Calculated properties

crystal; symmetry; system; method; remark; result
strontium lead tin oxide SrPbSn2O6; I-42m; -; PBEsol; -; "hole mass (harmonic mean over directions) 1.342 m_e; median energy of the optical transitions 6.673 eV"
Pb4SSeTe2; Imma; Imma order with 62% unlike pairs; r2SCAN; -; "hole mass (harmonic mean over directions) 0.110 m_e; energy relative to the Cmmm order -10.62 meV/atom"
C14H12O8S4; P-1; -; r2SCAN+D4; -; hole mass (harmonic mean over directions) 2.211 m_e
barium strontium chloride BaSrCl4; P4/mmm; -; HSE06; doubtful; hole mass (harmonic mean over directions) 1.113 m_e
MgZnMo2N4; P-3m1; -2.4% uniaxial strain along [0001]; PBEsol; -; "hole mass (harmonic mean over directions) 0.628 m_e; energy relative to the unstrained cell 10.62 meV/atom; uniaxial stress, positive in tension -14.52 GPa"
CaHfN2O8; P-3; -; LDA; doubtful; hole mass (harmonic mean over directions) 1.764 m_e
BN; Fmm2; under +1.5% shear between [100] and [010]; N12-SX; -; hole mass (harmonic mean over directions) 0.903 m_e
rubidium potassium copper phosphide Rb3KCu2P2; Pm; -; HSE06; doubtful; hole mass (harmonic mean over directions) 1.992 m_e